Relaxed structures from a DFT study of an ordered alloy with Al on 1 of 4 Ga sites in GaN (P63mc); wurtzite structure, neutral Ga3AlN4 cell of symmetry P3m1, Al fills whole (0001) planes, in shear on (10-10) along [-12-10]

They can include metastable forms, forms that only their symmetry keeps from distorting, and reference structures, such as a clean host or a free molecule. Many lattices were held, and may come from another functional.

The crystal with its guest (Ga3AlN4), relaxed in r2SCAN with the lattice free:
{"group": "Cm", "cell": {"a": 5.483, "b": 3.166, "c": 10.289, "beta": 90.0}, "sites": [["Al", "2a", 0.3333, 0, 0.0006], ["Ga", "2a", 0.1666, 0.5, 0.753], ["Ga", "2a", 0.1668, 0.5, 0.2469], ["Ga", "2a", 0.3333, 0, 0.5001], ["N", "2a", 0.1666, 0.5, 0.056], ["N", "2a", 0.1667, 0.5, 0.5628], ["N", "2a", 0.3333, 0, 0.8168], ["N", "2a", 0.3334, 0, 0.3099]]}
